Computed values

[r²SCAN+D3(BJ)-ATM] monoclinic Tl₂Ti₂O₇ [C2/m]: electron effective mass = 0.77 m_e
[GGA-PBEsol] tetragonal CaPbTe₂ [P4/mmm]: elastic constant C13 = 10.11 GPa, elastic constant C33 = 111.2 GPa, elastic constant C44 = 13.27 GPa, Poisson's ratio (Hill average) = 0.264, longitudinal speed of sound in a polycrystal = 3.433 km/s, transverse speed of sound in a polycrystal = 1.944 km/s
[MACE-MPA-0 (machine-learned potential)] BeHgMgTe3 [Imm2]: shear modulus (Hill average) = 16.31 GPa, Young's modulus (Hill average) = 43.57 GPa, Poisson's ratio (Hill average) = 0.336, longitudinal speed of sound in a polycrystal = 3.465 km/s, transverse speed of sound in a polycrystal = 1.722 km/s, elastic Debye temperature = 183.1 K
[r²SCAN+D3(BJ)-ATM] tetragonal ZrAgSn [I4mm]: resistivity times mean free path, ρλ (in the basal plane) = 10.75 10⁻¹⁶ Ω m², resistivity times mean free path, ρλ (along c) = 21.47 10⁻¹⁶ Ω m²